Calculated properties

According to DFT-PBEsol, the (1 0 0) surface of barium yttrium tantalum oxide (Ba₂YTaO₆) (I4/m, No. 87) (8.9 Å thin film) has a specific surface energy of 1.2 J m-2. At the EAM (force field) level, Au₃Ag₂ intermetallic (I4/mmm, No. 139) (remark: without LO-TO splitting) shows a highest Γ-point phonon frequency of 148 cm-1. According to hybrid DFT (HSE06), the (11-20) surface of strontium platinum tungsten oxide (SrPtWO₆) (P312, No. 149) (7.9 Å thin film) (remark: doubtful: a missing or small moment may come from starting with too little spin, or none) has an E_vac − E_VBM of 6.8 eV. According to hybrid DFT (HSE06), magnesium lead tin sulfide (MgPb₂SnS₄) (P-1, No. 2) has a computed maximum bandgap in the neighbourhood of the Fermi energy of 0.863 eV and a computed occupied-unoccupied gap of 0.863 eV. According to DFT-PBEsol, the (1 1 0) surface of Fe₄Pt₄Ni intermetallic (I4/mmm, No. 139) (11.4 Å thin film) has a workfunction of 5.0 eV. According to DFT (r2SCAN), the (1 0 0) surface of potassium thallium vanadium selenide (K₂TlVSe₄) (I-42m, No. 121) (7.8 Å thin film) has a specific surface energy of 0.2 J m-2. According to vdW-DF, a neutral gold-on-scandium antisite in barium scandium gold selenide (BaScAuSe₃) (P2₁/m, No. 11) (calculated in a cell of 24 atoms) has a computed maximum bandgap in the neighbourhood of the Fermi energy of 0.320 eV and a computed occupied-unoccupied gap of 0.120 eV. According to BEEF-vdW, TiV₈Mo₃ intermetallic (P3m1, No. 156) has an electronic DOS in a window of about ±0.4 eV centered on the Fermi energy of 0.860 states/eV per atom. According to DFT (r2SCAN), Zr₄CoAg intermetallic (P4/mcc, No. 124) has an average volume per atom of 20 A^3/atom. According to r2SCAN+SOC, the (1 0 0) surface of strontium copper arsenide (SrCu₂As₂) (P4/nmm, No. 129) (6.4 Å thin film) (remark: doubtful: it includes the strain energy of another functional's geometry) has a specific surface energy of 0.8 J m-2. At the WC level, hydrogen incorporated on the oxygen sublattice in scheelite-type O₄VY (doped with 12.5% hydrogen) shows a M_tot per cell of 1 μ_B and a maximum atom-resolved spin moment of 0.874 μ_B. At the DFT (r2SCAN) level, GeTe₂Y₃ (Immm, No. 71) shows a unit-cell parameter a of 4.274 Å, a length of lattice vector b of 6.057 Å, a unit cell dimension c of 13.09 Å, a ρ_calc of 5.826 g/cc, an average nearest-neighbor distance ⟨dNN⟩ of 2.953 Å and a shortest interatomic distance of 2.864 Å. According to DFT (r2SCAN), cobalt incorporated on the ruthenium sublattice in RuNi₇ intermetallic (Fm-3m, No. 225) (1 in every 4 substituted) has a unit-cell parameter a of 7.054 Å, a mean dopant–neighbour distance over the 12 closest atoms of 2.466 Å and a ΔV/V (per-atom volumes) of -1.271 %. According to DFT-PBEsol, rhenium incorporated on the tin sublattice in strontium tin oxide (Sr₂SnO₄) (P4₂/ncm, No. 138) (1 in every 4 substituted) has an energy of substitution of 1.6 eV. At the AM05 level, the (10-11) surface of KRuO3 (R-3m) (17.9 Å film) shows an electronic DOS in a window of about ±0.2 eV centered on the Fermi energy of 0.489 states/eV per atom. At the DFT-PBEsol level, a neutral gallium-on-palladium antisite (4-fold site) in Ca₂PtPd₃Ga₄ intermetallic (P-4m2, No. 115) (30-atom host supercell, chemical potentials taken from the elemental phases) shows a ΔEf of 1.0 eV. According to DFT (LDA), the (11-20) surface of CaZrP2 (R3m) (3.8 Å film) has an electron affinity χ of 4.2 eV. At the DFT-PBEsol level, ordered MoAs₀.₂₅P₁.₇₅ (P1, No. 1) shows an E_form of -0.6 eV/atom. At the DFT (r2SCAN) level, an InLiO₆Si₂(0 0 1) slab (C2/c, No. 15) (7.6 Å thin film) shows an electron affinity χ of 4.0 eV. According to MEAM (force field), Pt₄Cu intermetallic (I4/m, No. 87) has an isotropic shear modulus μ (Hill approximation) of 55.23 GPa, an E_Hill of 154.2 GPa, an elastic stiffness constant C11 of 309.9 GPa, an elastic stiffness constant C12 of 211.5 GPa, an elastic stiffness constant C13 of 223.9 GPa and an elastic stiffness constant C33 of 293.4 GPa. At the DFT (r2SCAN) level, aluminum incorporated on the germanium sublattice in ordered CaSn₀.₅Ge₀.₅Se₂ (P2/m, No. 10) (1 in every 4 substituted) shows an energy of substitution of 0.0 eV. At the HISS level, the (1 1 0) surface of ZrCu₂Ga intermetallic (Fm-3m, No. 225) (4.3 Å thin film) shows an electronic DOS in a window of about ±0.2 eV centered on the Fermi energy of 0.569 states/eV per atom. At the hybrid DFT (HSE06) level, thoreaulite (O₆SnTa₂) shows an average distance from Ta to its 6 nearest neighbors of 2.001 Å. At the DFT (r2SCAN) level, copper incorporated on the cobalt sublattice in CsCl-type CoSi (1 in every 16 substituted) shows an electronic DOS in a window of about ±0.4 eV centered on the Fermi energy of 0.469 states/eV per atom, a spin polarization P close to the Fermi level of -58.34 %, a M_tot per cell of 12.92 μ_B and a maximum atom-resolved spin moment of 0.984 μ_B.